When MgInAlF$_{6}$ (space group P312, trigonal) is calculated with DFT-r2SCAN, the fixed-lattice dE_VBM/dT at 300 K is 1.17 meV/K, the shift of the valence band top due to zero-point vibrations in a fixed cell is 367 meV and the valence band edge shift at 300 K (fixed lattice) is 616 meV.

When Ga$_{4}$SiO$_{8}$ (space group C2/m, monoclinic) is calculated with DFT-r2SCAN, the CBM shift per unit temperature at 300 K excluding lattice expansion is -0.27 meV/K, the fixed-lattice zero-point renormalisation of the conduction band edge is -181 meV and the fixed-lattice ΔE$_{CBM}$(300 K) is -222 meV.

We ran DFT-r2SCAN on WSeS (space group P-3m1) and found that its fixed-lattice dE_VBM/dT at 300 K is 0.00 meV/K, its shift of the valence band top due to zero-point vibrations in a fixed cell is 2 meV and its valence band edge shift at 300 K (fixed lattice) is 1 meV.

When BaTe$_{3}$ (space group P$\bar{4}$2$_{1}$m, tetragonal) is calculated with DFT-r2SCAN, the fixed-lattice dE_VBM/dT at 300 K is 0.31 meV/K, the shift of the valence band top due to zero-point vibrations in a fixed cell is 34 meV and the valence band edge shift at 300 K (fixed lattice) is 111 meV.

When MgSiAsP (space group Cc) is calculated with DFT-r2SCAN, the fixed-lattice dE_VBM/dT at 300 K is 0.19 meV/K, the shift of the valence band top due to zero-point vibrations in a fixed cell is 41 meV and the valence band edge shift at 300 K (fixed lattice) is 78 meV.

We ran DFT-r2SCAN on HfTi$_{3}$O$_{8}$ (space group P$\bar{1}$, triclinic) and found that its CBM shift per unit temperature at 300 K excluding lattice expansion is -0.20 meV/K, its fixed-lattice zero-point renormalisation of the conduction band edge is -297 meV and its fixed-lattice ΔE$_{CBM}$(300 K) is -331 meV.

We ran DFT-r2SCAN on Ag$_{2}$CdSnSe$_{2}$S$_{2}$ (space group C2, monoclinic) and found that its CBM shift per unit temperature at 300 K excluding lattice expansion is 0.06 meV/K, its fixed-lattice zero-point renormalisation of the conduction band edge is -19 meV and its fixed-lattice ΔE$_{CBM}$(300 K) is 5 meV.

When InGaO$_{3}$ (space group R$\bar{3}$, rhombohedral) is calculated with DFT-r2SCAN, the CBM shift per unit temperature at 300 K excluding lattice expansion is -0.19 meV/K, the fixed-lattice zero-point renormalisation of the conduction band edge is -113 meV and the fixed-lattice ΔE$_{CBM}$(300 K) is -141 meV.

When Rb$_{2}$CaH$_{4}$ (space group I4/mmm, tetragonal) is calculated with DFT-r2SCAN, the fixed-lattice dE_VBM/dT at 300 K is 0.44 meV/K, the shift of the valence band top due to zero-point vibrations in a fixed cell is 441 meV and the valence band edge shift at 300 K (fixed lattice) is 515 meV.

When Li$_{2}$HfF$_{6}$ (space group P$\bar{3}$1m, trigonal) is calculated with DFT-r2SCAN, the CBM shift per unit temperature at 300 K excluding lattice expansion is -0.82 meV/K, the fixed-lattice zero-point renormalisation of the conduction band edge is -709 meV and the fixed-lattice ΔE$_{CBM}$(300 K) is -822 meV.

We ran DFT-r2SCAN on BaSr$_{2}$PbF$_{8}$ (space group I4/mmm, tetragonal) and found that its CBM shift per unit temperature at 300 K excluding lattice expansion is -1.04 meV/K, its fixed-lattice zero-point renormalisation of the conduction band edge is -389 meV and its fixed-lattice ΔE$_{CBM}$(300 K) is -565 meV.

When ε-InSe (space group P$\bar{6}$m2, hexagonal) is calculated with DFT-r2SCAN, the CBM shift per unit temperature at 300 K excluding lattice expansion is -0.27 meV/K, the fixed-lattice zero-point renormalisation of the conduction band edge is -25 meV and the fixed-lattice ΔE$_{CBM}$(300 K) is -91 meV.

When Sc2GeTe4 (space group C2/m) is calculated with DFT-r2SCAN, the fixed-lattice dE_VBM/dT at 300 K is 0.06 meV/K, the shift of the valence band top due to zero-point vibrations in a fixed cell is 21 meV and the valence band edge shift at 300 K (fixed lattice) is 33 meV.

When BS$_{2}$ (space group P2$_{1}$/c, monoclinic) is calculated with DFT-r2SCAN, the fixed-lattice dE_VBM/dT at 300 K is 0.25 meV/K, the shift of the valence band top due to zero-point vibrations in a fixed cell is 56 meV and the valence band edge shift at 300 K (fixed lattice) is 117 meV.

When wurtzite AlN (space group P6$_{3}$mc, hexagonal) is calculated with DFT-r2SCAN, the CBM shift per unit temperature at 300 K excluding lattice expansion is -0.24 meV/K, the fixed-lattice zero-point renormalisation of the conduction band edge is -183 meV and the fixed-lattice ΔE$_{CBM}$(300 K) is -217 meV.

We ran DFT-r2SCAN on CeHf$_{3}$O$_{8}$ (space group P$\bar{1}$, triclinic) and found that its fixed-lattice dE_VBM/dT at 300 K is 0.40 meV/K, its shift of the valence band top due to zero-point vibrations in a fixed cell is 252 meV and its valence band edge shift at 300 K (fixed lattice) is 321 meV.